gaseous Rh(acac)(chd)⁺, cation of: (acetylacetonato)(1,3-cyclohexadiene)rhodium | ωB97M-V//ωB97X-D3(BJ) | ground state multiplicity M: 2
Si (silicon), Sc substitutional (Sc(Si)), charge 0, spin 1/2, about Cs symmetry, nucleus: Sc with 4 Si at 2.61 to 2.67 Å, part of the defect, 2.67 Å from the atom with the most spin | HSE06 (remark: not checked against measurements; sensitive to the k-mesh) | C_Q(⁴⁵Sc): 2.35 MHz | η_EFG: 0.69
an O vacancy in amorphous Ga-Zn oxide (Ga:Zn = 1:5), mean over samples, Fermi level at the conduction band minimum, against ½O2 | HISS (remark: a learned potential made the glass; not checked against measurements) | formation plus migration energy for long-range diffusion, from the lowest-energy site, charge state +2: 5.42 eV
gas-phase reaction Sb(SiH3)3 → Sb(SiH3)2 + SiH3 | a collision-limit estimate on r2SCAN-D4//PBE0-D3(BJ) (remark: not checked against measurements) | common logarithm of an upper bound on the high-pressure-limit rate constant in s⁻¹ at 200 °C: -7.1 | common logarithm of an upper bound on the high-pressure-limit rate constant in s⁻¹ at 300 °C: -2.6 | common logarithm of an upper bound on the high-pressure-limit rate constant in s⁻¹ at 400 °C: 0.5
one tungsten atom on an unsupported 1H-MoSe₂ monolayer with two neighbouring columns of selenium removed | HSE06+rVV10 on r2SCAN+rVV10 geometries (remark: the same calculation in r2SCAN+rVV10 missed its lab check) | E_TS − E_free atom for penetration through the sheet: -5.61 eV | relative energy of the pass-through transition state (zero: adatom on pristine sheet): -4.05 eV
amorphous In-Zn oxide (In:Zn = 5:1), Zn atom (bonded to 5 O at 2.02 to 2.07 Å), defect-free, quenched sample 1 | LAK on r2SCAN geometries (remark: such values missed their lab check; a learned potential made the glass) | C_Q (e²qQ/h) of ⁶⁷Zn: 18.2 MHz
hexagonal AlN (aluminum nitride) (P6₃mc), recoil event initiated on the nitrogen sublattice, wurtzite-type, 192-atom supercell at 0 K, recoil atom 4-fold coordinated by Al, launched along [0.11 0.08 -0.19 -1], 10° from head-on with a bonding partner, Al atom 1.9 Å along the launch line and 0.3 Å off it | r2SCAN molecular dynamics (remark: not checked against measurements; from the kinematics of one head-on collision with a free atom) | minimum incident Xe ion energy to transfer the threshold displacement energy (any surviving defect): 141 eV | threshold electron energy for any lasting knock-on damage: 252 keV
O-vacancy defect near the SiO₂–4H-SiC(11-20) interface, a-SiO₂ side, 4.9 Å from interface 1, site with 2 Si nearest neighbors | HSE06 (remark: one site in one model; a metastable level; this method missed its lab check; includes rebonding) | mass-weighted atomic displacement on charge capture or emission, ΔQ (+1/0): 14.0 amu^½ Å
elementary step CH₂NH* → CH₂N* + H* on the Si-terminated (011) surface of MnP-type RhSi (axes b < a < c) | r2SCAN+rVV10//rev-vdW-DF2 (remark: the same calculation in rev-vdW-DF2 missed its lab check) | barrier height from the adsorbed reactant to the transition state: 1.14 eV | transition-state energy referenced to the vapor-phase reactant: -0.55 eV
the gas-phase dissociative ionization e⁻ + Ga(GeH3)Cl2 → Ga(GeH3)Cl + Cl⁺ + 2 e⁻ | CCSD(T)//ωB97X-D3(BJ) (remark: not checked against measurements) | thermodynamic threshold energy at 0 K: 17.17 eV
pristine bixbyite-type In₂O₃(111) after adsorption of 6.8 H/nm², 1.78 nm² surface cell | r2SCAN+rVV10 (remark: a rebuilt layer, which a real surface needn't reach; electrons probably enter the slab's conduction band, so it's sensitive to the cell and method) | average Bader charge, before surface modification, on surface O atoms that receive 1 added H: -1.24 e | final-state mean Bader charge of surface oxygen bonded to 1 added H: -1.27 e | mean interatomic distance, prior to modification, along the O–In back bonds that stay intact, for surface O binding 1 added H: 2.133 Å | average backbond length to In after the modification for surface O bound to 1 of the added H (intact backbonds only): 2.258 Å
bare Mo(110), reaction SiMe3(NMe2) → SiC4H12N* + CH3* (SiMe3(NMe2) = (dimethylamino)trimethylsilane), 1.12 nm² cell | rev-vdW-DF2//r2SCAN+rVV10 (remark: not checked against measurements) | reaction energy before product desorption, relative to the separated reactants, with the surface annealed: -2.03 eV